Simulation summary

ordered Sn0.5Si0.5P in Cm, No. 8 was studied in LDA (remark: doubtful: it includes the strain energy of another functional's geometry), where its ΔH_mix relative to SiP (R3m) and SnP (R3m) equals 30.66 meV per atom.